DFT results

Within r2SCAN+rVV10, the band of the symmetric C-H stretch of CH3 bonded to N (4 modes per cell) at the reacting site after the step O-SiMe3* + ZrCp(NMe2)3 → O-Zr(C5H5)(NMe2)2* + SiMe3(NMe2) (earlier: SiMe3(NMe2) binds at O-H and loses NMe2 as HNMe2) on hydroxylated (101) face of α-cristobalite SiO2 with 4.9 OH nm⁻² present as single silanols (1.6 nm² cell) (remark: not checked against measurements; the product may have lower forms) is found to have an integrated IR absorption intensity per cell, polarised along the surface normal of 36 km/mol.
The band of the twist of SiH2 bonded to Ge and Si (mixed with the rock of SiH3 bonded to Si; one mode per cell) at the reacting site after the step Si2H6(g) → Si2H5* + H* (at two bonded surface atoms (bare Si and bare Ge)) on otherwise hydrogen-covered silicon (110) face (1.3 nm² cell) was studied in PBEsol (remark: not checked against measurements; the product may have lower forms), where its integrated IR absorption intensity per cell, polarised along the surface normal equals 0.9 km/mol.
The band of the rock of CH3 bonded to N (the 3rd highest in wavenumber of 3 such; 2 modes per cell) at the reacting site after the step N-Hf(NH2)(NMe2)2* + NH3 → N-Hf(NH2)2(NMe2)* + HNMe2 (earlier: Hf(NMe2)4 binds at N-H and loses NMe2 as HNMe2, then NH3 replaces the grafted group's NMe2 with NH2, releasing HNMe2) on β-Si3N4(0001) (NH2: 6.0 nm⁻², NH: 6.0 nm⁻²) (1.5 nm² cell) was studied in rev-vdW-DF2 (remark: not checked against measurements; the product may have lower forms), where its integrated IR absorption intensity per cell, polarised along the surface normal equals 0.1 km/mol.